| compound | case | functional | remark | thermodynamic threshold energy at 0 K [eV] |
|---|---|---|---|---|
| Os⁻ production from gas-phase OsCl by electron attachment with Cl atom loss | - | PBE0-D3(BJ)//ωB97X-D3(BJ) | not checked against measurements; includes a large, rough spin-orbit shift | 2.70 |
| electron-induced heterolytic cleavage of an isolated GeH2Br molecule into Br⁻ and the ion–neutral complex GeH2⁺ | - | CCSD(T)//ωB97X-D3(BJ) | not checked against measurements | 8.01 |
| formation of the CHF2⁺/CF2⁻ ion pair in electron collisions with free CHF2CF2 molecules | parent molecule: 1,1,2,2-tetrafluoroethyl radical | r²SCAN-D4//ωB97X-D3(BJ) | not checked against measurements | 10.86 |
| gas-phase electron-impact dissociative ionization CH2FCHF2 + e⁻ → CHF2CH2⁺ (rearranged) + F + 2e⁻ | parent molecule: 1,1,2-trifluoroethane | CCSD(T)//ωB97X-D3(BJ) | - | 12.34 |
| CCl2CCl⁺ formation from gas-phase C2Cl4 (e⁻ + C2Cl4 → CCl2CCl⁺ + Cl + 2e⁻) | parent molecule: tetrachloroethylene | B2GP-PLYP-D3(BJ)//ωB97X-D3(BJ) | this method's mean absolute error is over its lab check's limit | 12.50 |
| F⁺ fragment ion production via e⁻ + GeF2Cl2 → GeFCl2 + F⁺ + 2e⁻ in the gas phase | - | B2GP-PLYP-D3(BJ)//ωB97X-D3(BJ) | not checked against measurements | 22.53 |
| gas-phase electron-impact dissociative ionization e + W(CO)4(PF3) → W(CO)3(PF3)⁺ + CO + 2e | - | r²SCAN-D4//ωB97X-D3(BJ) | not checked against measurements | 10.44 |
| gas-phase dissociative ionization e⁻ + ZnMe(iBu) → Zn(iBu) + CH3⁺ + 2 e⁻ | - | B2GP-PLYP-D3(BJ)//ωB97X-D3(BJ) | not checked against measurements | 12.80 |
| the gas-phase dissociative electron attachment e⁻ + RuO2Br2 → RuO2Br⁻ + Br | - | r²SCAN-D4//ωB97X-D3(BJ) | not checked against measurements | -0.88 |
| H⁺ fragment ion production via e⁻ + SbH2Cl → SbHCl + H⁺ + 2e⁻ in the gas phase | - | B2GP-PLYP-D3(BJ)//ωB97X-D3(BJ) | not checked against measurements | 16.18 |
| NiBr⁺ formation from gas-phase NiHBr (e⁻ + NiHBr → NiBr⁺ + H + 2e⁻) | - | ωB97M-V//ωB97X-D3(BJ) | not checked against measurements; a ground state's spin is unsure | 11.27 |
| the gas-phase dissociative ionization e⁻ + ZrCl3Br → ZrCl2Br⁺ + Cl + 2 e⁻ | - | r²SCAN-D4//ωB97X-D3(BJ) | not checked against measurements | 12.65 |
| gas-phase DEA channel AsH2(SH) + e⁻ → AsH2⁻ + SH | - | ωB97M-V//ωB97X-D3(BJ) | not checked against measurements | 1.35 |
| gas-phase dissociative electron attachment e⁻ + SnMe2F → SnMe2 + F⁻ | - | PBE0-D3(BJ)//ωB97X-D3(BJ) | not checked against measurements | 0.78 |
| formation of the BCl2⁺/CF3⁻ ion pair in electron collisions with free B(CF3)Cl2 molecules | - | CCSD(T)//ωB97X-D3(BJ) | not checked against measurements | 9.89 |
| dissociative electron attachment to gas-phase ZrCl(OH) yielding Cl⁻ and Zr(OH) | - | ωB97M-V//ωB97X-D3(BJ) | not checked against measurements; a ground state's spin is unsure | 1.53 |